DFT results

Si(111) slab with a single H atom adsorbed on every top-layer atom, band of the antisymmetric deformation of CH3 bonded to C (mixed with the scissor of CH2 bonded to C and N; 7 modes per cell) at the reacting site after the step Si-H* + Hf(NEtMe)4 → Si-Hf(NEtMe)3* + HNEtMe, 1.2 nm² supercell; GGA-PBEsol (remark: not checked against measurements; the product may have lower forms; rough, from few k-points); IR band intensity per simulation cell (sum over both field directions parallel to the surface) 38 km/mol
α-cristobalite SiO2(101) with 4.9 single silanols per nm², band of the symmetric C-H stretch of CH3 bonded to O (one mode per cell) at the reacting site after the step O-H* + Hf(MeCp)2Me(OMe) → O-Hf(MeCp)2(OMe)* + CH4, 1.6 nm² cell; GGA-PBEsol (remark: not checked against measurements; the product may have lower forms); IR intensity per cell from the dynamic dipole normal to the surface 20 km/mol